{"formula": "isolated slab with 8 metal-atom layers built from bulk ferroelectric Pca21 ZrO₂ in the (011) orientation", "case": "biaxially strained by +1.5%, bare surfaces, polar axis [001], surface polarity assigned as cut", "xc": "LDA on r2SCAN+rVV10 geometries", "remark": "not checked against measurements; the film left that phase as it relaxed, and what it became depends on the search", "excess energy per surface area (mean of both faces, relative to the equally strained crystal) [J/m²]": 1.442, "energy relative to the bulk monoclinic (P21/c) phase without strain [meV per cation]": 517.4, "vacuum level at the polarization's positive face minus that at its negative face [eV]": 0.01}